crystal & symmetry & method & result \\
\hline
Sr$_{8}$PdAg$_{2}$ intermetallic & C2/m & r²SCAN & electronic density of states at the Fermi level N(E$_{F}$) 0.72 per eV per atom \\
NbNi$_{5}$Ga$_{4}$ intermetallic & P4/mmm & r²SCAN & mean Bader effective charge Q$_{B}$ of Nb 0.87 e; mean Bader effective charge Q$_{B}$ of Ni -0.44 e; mean Bader effective charge Q$_{B}$ of Ga 0.33 e \\